formula	case	functional	remark	result
unsupported (100) nanosheet comprising 6 cationic layers of orthorhombic Pbcn-ZrO<sub>2</sub>	clean surfaces, biaxial strain ε = +3%, indices of the 5.0 × 5.6 × 5.2 Å bulk cell	r²SCAN+rVV10	not checked against measurements; the Pbcn crystal isn't quite a minimum	mean cation–anion bond length in cation layer 1 (numbered from the surface, average of the two faces) 2.024 angstrom; mean cation–anion bond length in cation layer 2 (numbered from the surface, average of the two faces) 2.103 angstrom; mean cation–anion bond length in cation layer 3 (numbered from the surface, average of the two faces) 2.104 angstrom
unsupported 12-cation-layer (101) slab cleaved from ferroelectric o-HfO<sub>2</sub> (Pca21)	polarization along c, 1 OH⁻ adsorbed on the positive surface and 1 H⁺ on the negative surface per 36 Å² cell	r²SCAN+rVV10	not checked against measurements	mean cation–anion bond length in cation layer 1 (numbered from the positively polarized face) 2.071 angstrom; mean cation–anion bond length in cation layer 2 (numbered from the positively polarized face) 2.159 angstrom; mean cation–anion bond length in cation layer 3 (numbered from the positively polarized face) 2.141 angstrom; mean cation–anion bond length in cation layer 4 (numbered from the positively polarized face) 2.133 angstrom; mean cation–anion bond length in cation layer 5 (numbered from the positively polarized face) 2.132 angstrom; mean cation–anion bond length in cation layer 6 (numbered from the positively polarized face) 2.131 angstrom
unsupported 4-cation-layer (001) slab cleaved from ferroelectric o-Hf<sub>0.5</sub>Zr<sub>0.5</sub>O<sub>2</sub> (Pca21)	polar axis ∥ c, alternating Hf/Zr planes, 2 H<sub>2</sub>O added per face per 26 Å², +/− faces from as-cut P	r²SCAN+rVV10	not checked against measurements; the film left that phase as it relaxed, and what it became depends on the search	mean cation–anion bond length in cation layer 1 (numbered from the positively polarized face) 2.128 angstrom; mean cation–anion bond length in cation layer 2 (numbered from the positively polarized face) 2.121 angstrom; mean cation–anion bond length in cation layer 3 (numbered from the positively polarized face) 2.121 angstrom; mean cation–anion bond length in cation layer 4 (numbered from the positively polarized face) 2.128 angstrom